Simulation summary

Compound, Symmetry, System, Functional, Remark, Result
AuCu, Pm-3m, "(110) surface, 8.6 Å film", GGA-PBEsol, doubtful, density of states N(E) averaged over approximately E_F ± 0.2 eV 0.289 states/eV per atom
Co₇Al, "Fm3̄m, no. 225", "Ga substituting for Co (GaCo) (next to 12 Co), 1/28 substitution", GGA-PBEsol, doubtful, total spin moment m_s of the cell 37.29 μB
Mg₅La₂Y(110) slab, "I4/mmm, no. 139", slab thickness = 7.7 Å, HSE, -, calculated bandgap 0.00 eV
ordered W₀.₂₅Mo₀.₇₅Se₁.₂₅Te₀.₇₅, "Pm, no. 6", "neutral Mo vacancy (VMo) (site 2 of 3), simulation box of 24 atoms", HSE, -, calculated highest occupied to lowest unoccupied eigenvalue gap 0.000 eV